First-principles data

[PBE+U] Gd2FeSbO7 (Imma): calculated lowest unoccupied minus highest occupied band energy on the Brillouin-zone sampling grid (can exceed the band gap, 0 if smaller than 0.1 eV) = 2.27 eV
[PBE] Ga4CoLa (Pmma): calculated lowest unoccupied minus highest occupied band energy on the Brillouin-zone sampling grid (can exceed the band gap, 0 if smaller than 0.1 eV) = 0.00 eV